DFT results

According to optPBE-vdW, the point defect Hf_Ti (next to 2 Ir and 6 Ru) in Ti₆Ru₅Ir (Immm, #71) (substitution level 1/12) (remark: doubtful: it includes the strain energy of another functional's geometry) has an energy of substitution of 0.1 eV.
At the PBEsol level, FeCu₂Al₄ (I4/mmm, #139) shows a formation enthalpy of -0.3 eV/atom.
According to rVV10, Cs₆Na₂Pb₇Sb (Cm, #8) (intermediate defect pair) (remark: doubtful: it includes the strain energy of another functional's geometry) has an energy of the pair relative to the two isolated defects of 0.257 eV.
At the PBEsol level, CoAu₅In₄ (Cm, #8) shows a B0 of 110 GPa.
At the r2SCAN level, a neutral Sr vacancy (site 1 of 3) in Sr3TiRuO7 (I4mm) (48-atom cell) shows an average nearest-neighbor outward relaxation at the defect site of 0.120 angstrom and a max. displacement of host atoms of 0.214 angstrom.
At the r2SCAN level, the point defect Va_Ta (q = 0) in K₃TiTa₂O₉ (P3̄m1, #164) (relative to the pure elements, supercell of 30 atoms) (remark: doubtful: the cell, or its vacuum, may be too small for this result) shows a formation enthalpy of 19.1 eV.
According to LAK, BaSn₂O₃ (Imma, #74) (remark: doubtful: it includes the strain energy of another functional's geometry) has a formation enthalpy of -2.0 eV/atom.
According to r2SCAN, the point defect Sn_Ni in B2 NiAl (substitution level 1/16) has a density of electronic states g(E) within roughly 0.4 eV on either side of the Fermi level of 0.358 states/eV per atom.
At the r2SCAN level, the point defect Va_Sc (q = 0) in ScTiCu₄In₂ (P4/mmm, #123) (relative to the pure elements, supercell of 32 atoms) shows a formation enthalpy of 2.5 eV.
According to r2SCAN+D3(BJ), a nanosheet of VOCl (Pmmn, #59) (1L) has an IP of 5.7 eV.
According to MS0, the (110) surface of TaN (I41md) (5.1 Å film) has an electron affinity (EA) of 2.8 eV.
At the r2SCAN level, a nanosheet of ZrNCl shows an IP of 6.8 eV.
According to LDA, CaRhBi₂(100) (P4/nmm, #129) (9.0-Å-thick slab) has a work function Φ of 4.0 eV.
At the r2SCAN+D3(BJ)-ATM level, NbMo₃(110) (Fm3̄m, #225) (8.9-Å-thick slab) shows a work function Φ of 4.5 eV.
According to r2SCAN, KLiZnTe₂(100) (I4̄m2, #119) (4.3-Å-thick slab) has a calculated E_gap of 2.4 eV.
At the r2SCAN+D4 level, Fr₅HF₄(001) (I4/m, #87) (12.3-Å-thick slab) shows a calculated direct band gap of 2.989 eV.